Simulation summary

Task: estimate the DFT (r2SCAN) result for PrKP<sub>4</sub>O<sub>12</sub> [#15].
Answer: shortest P–O bond length 1.48 angstrom, shortest Pr–O bond length 2.46 angstrom and shortest K–O bond length 2.76 angstrom